Calculated properties

According to transition-state theory on r2SCAN+rVV10, the reaction SiH4(g) → SiH3* + H* (dissociative adsorption) at neighbouring atoms of two dimers in one row (bare Ge and bare Ge) on bare Si(001)-2×1 surface (surface supercell of 2.36 nm²) (remark: this method missed its lab check on barriers; a state with two lone dangling bonds may have a lower, spin-polarized form) has a log10 of the rate constant in s⁻¹ from the adsorbed state at 800 °C of 9.7.
At the transition-state theory on r2SCAN+rVV10 level, the etch step (*O)2Si(CH3)2 + HF(g) + H2O(g) → (*O)SiF(CH3)2 + *OH + H2O(g) (HF breaking the Si-O back bond, with H2O as the proton's relay) on non-crystalline SiO2 carrying 4.1 Si-CH3 moieties per nm² (at the silicon atom that originally has 1.64 and 1.65 Å Si-O bonds and 1.84 and 1.85 Å Si-C bonds, losing the 1.65 Å bond, 1.45 nm² per cell) (remark: this method missed its lab check on barriers; a lower adsorbed state, with the proton already passed, may exist; may include the release of crowding strain; one patch of a glass that a learned potential made; one site of one small amorphous model) shows a log10 of the rate constant in s⁻¹ for reaction from the adsorbed state at 25 °C of -9.2, a log10 of the rate constant in s⁻¹ for reaction from the adsorbed state at 250 °C of -0.7 and a log10 of the rate constant in s⁻¹ for reaction from the adsorbed state at 600 °C of 3.7.
At the transition-state theory on r2SCAN+rVV10 level, the reaction SiH2(g) → SiH2* (addition to dangling bonds; the Si atom bridges the two sites) at neighbouring atoms of two dimers in one row (bare Si and bare Si) on bare Si(001)-2×1 surface (surface supercell of 2.36 nm²) (remark: this method missed its lab check on barriers; a lower path may exist; a state with two lone dangling bonds may have a lower, spin-polarized form) shows a log10 of the rate constant in s⁻¹ from the adsorbed state at 400 °C of 4.4, a log10 of the rate constant in s⁻¹ from the adsorbed state at 600 °C of 6.3, a log10 of the rate constant in s⁻¹ from the adsorbed state at 800 °C of 7.6 and a log10 of the rate constant in s⁻¹ from the adsorbed state at 1000 °C of 8.4.
At the transition-state theory on r2SCAN+rVV10 level, the reaction AsH3(g) → AsH2* + H* (dissociative adsorption) at the two atoms of one dimer (bare Si and bare Si) on clean Si(001)-(2×1) with a subsurface C atom under the reaction site (surface supercell of 2.36 nm²) (remark: this method missed its lab check on barriers) shows a log10 of the rate constant in s⁻¹ from the adsorbed state at 800 °C of 10.5 and a log10 of the rate constant in s⁻¹ from the adsorbed state at 1000 °C of 10.8.
At the transition-state theory on HSE06-D3(BJ)//r2SCAN+rVV10 level, the reaction Ge-H* + HfCl4 → Ge-Cl* + HfHCl3 (ligand's swap with surface hydrogen) on Ge(100)-(2×1), with one H on each dimer atom (1.28 nm² cell) (remark: not checked against measurements; the products lie above the transition state) shows a log10 of the rate constant in s⁻¹ from the adsorbed state at 300 °C of 1.6 and a log10 of the rate constant in s⁻¹ from the adsorbed state at 400 °C of 3.2.
At the transition-state theory on RPBE//r2SCAN+rVV10 level, the reaction O-Ti(NMe2)3* + H2O → O-Ti(NMe2)2(OH)* + HNMe2 (co-reactant's ligand exchange; following O-H* + Ti(NMe2)4 → O-Ti(NMe2)3* + HNMe2; the grafted Ti is bonded to two O of the surface) on amorphous InGaZnO4 with 6.9 OH groups per square nanometer (surface supercell of 1.16 nm²) (remark: r2SCAN+rVV10 missed its lab check on barriers; a higher saddle may lie on the way; one patch of a glass that a learned potential made; the products lie above the transition state) shows a log10 of the rate constant in s⁻¹ from the adsorbed state at 400 °C of 6.5.
At the transition-state theory on r2SCAN+rVV10 level, the reaction AsH2C(CH3)3(g) → AsHC(CH3)3* + H* (dissociative adsorption; AsHC(CH3)3 goes to the Ga atom and H to the As atom) at a threefold atom at the trench's edge and the dimer atom that it bears (bare Ga and bare As) on clean β2(2×4) reconstruction of GaAs(001) (surface supercell of 2.55 nm²) (remark: this method missed its lab check on barriers) shows a log10 of the rate constant in s⁻¹ from the adsorbed state at 400 °C of 5.3, a log10 of the rate constant in s⁻¹ from the adsorbed state at 550 °C of 6.7 and a log10 of the rate constant in s⁻¹ from the adsorbed state at 700 °C of 7.7.
At the transition-state theory on RPBE//r2SCAN+rVV10 level, the reaction N-H* + AlEt3 → N-AlEt2* + C2H6 (first ligand exchange) on β-Si3N4(0001) surface with 6.0 NH2/nm² and 6.0 NH/nm² (surface supercell of 1.50 nm²) (remark: r2SCAN+rVV10 missed its lab check on barriers) shows a log10 of the rate constant in s⁻¹ from the adsorbed state at 100 °C of -2.2, a log10 of the rate constant in s⁻¹ from the adsorbed state at 200 °C of 1.0, a log10 of the rate constant in s⁻¹ from the adsorbed state at 300 °C of 3.0 and a log10 of the rate constant in s⁻¹ from the adsorbed state at 400 °C of 4.4.
According to transition-state theory on rev-vdW-DF2//r2SCAN+rVV10, the reaction O-MoCl4* + H2O → O-MoCl3(OH)* + HCl (co-reactant's ligand exchange; following O-H* + MoCl5 → O-MoCl4* + HCl; the grafted Mo is bonded to one O of the surface) on hydroxylated α-Al2O3 substrate, (0001) face, bridging OH site density 15.3 nm⁻² (surface supercell of 1.37 nm²) (remark: r2SCAN+rVV10 missed its lab check on barriers; the products lie above the transition state) has a log10 of the rate constant in s⁻¹ from the adsorbed state at 300 °C of 5.4 and a log10 of the rate constant in s⁻¹ from the adsorbed state at 400 °C of 6.3.
According to transition-state theory on RPBE//r2SCAN+rVV10, the ligand transfer F* + HCl → Cl* + HF, which hands Cl to a top Hf atom (originally bonded to 5 F and 1 O) on amorphous HfO2 with 6.7 F per nm² (1.19 nm² cell) (remark: r2SCAN+rVV10 missed its lab check on barriers; a lower path may exist; a more strongly bound state lies off this path; one patch of a glass that a learned potential made; the barrier may be largely the molecule's release from another site; the products lie above the transition state; the surface is metastable, as it has a lower form) has a log10 of the rate constant (s⁻¹) from the adsorbed state at 150 °C of 6.2.
According to transition-state theory on RPBE//r2SCAN+rVV10, the etch step *MoF4 + *F → MoF5(g) (the Mo is an adatom, and takes F from the terrace) on Mo(110) with 0.9×10¹⁴ cm⁻² F adsorbed on the terrace (cell area 1.12 nm²) (remark: not checked against measurements; the products lie above the transition state) has a log10 k for crossing the barrier at 25 °C (k in s⁻¹) of -6.3, a log10 k for crossing the barrier at 250 °C (k in s⁻¹) of 1.7 and a log10 k for crossing the barrier at 600 °C (k in s⁻¹) of 5.9.
According to transition-state theory on RPBE//r2SCAN+rVV10, the reaction H* + H* → H2(g) (recombinative desorption) at the two atoms of one dimer (Si-H and Si-H) on otherwise clean Si(001)-2×1, with one Sn atom in the nearest like top site that isn't bonded to the site (2.36 nm² cell) (remark: r2SCAN+rVV10 missed its lab check on barriers) has a log10 k (k in s⁻¹) at 400 °C of -3.3, a log10 k (k in s⁻¹) at 600 °C of 0.5, a log10 k (k in s⁻¹) at 800 °C of 3.0 and a log10 k (k in s⁻¹) at 1000 °C of 4.7.
At the transition-state theory on ωB97M-V//r2SCAN+rVV10 level, the reaction NH2* → NH* + H* (decomposition of an adsorbed fragment; the group's H moves to a surface N atom that is three or more bonds from its site, and its N atom bonds to a surface Ga atom that is two bonds from its site) at two bonded surface atoms (Ga-NH2 and N-H) on otherwise bare GaN(11-20) (surface supercell of 1.14 nm²) (remark: r2SCAN+rVV10 missed its lab check on barriers) shows a log10 k (k in s⁻¹) at 700 °C of 3.1, a log10 k (k in s⁻¹) at 900 °C of 4.7 and a log10 k (k in s⁻¹) at 1100 °C of 5.8.
According to transition-state theory on HSE06-D3(BJ)//r2SCAN+rVV10, the reaction Sn (adatom) + Ga (top layer) → Sn (top layer) + Ga (adatom) (an adatom's exchange into the top layer) on clean GaAs(110) (1.35 nm² cell) (remark: not checked against measurements) has a log10 k (k in s⁻¹) at 400 °C of 3.8, a log10 k (k in s⁻¹) at 550 °C of 5.5 and a log10 k (k in s⁻¹) at 700 °C of 6.6.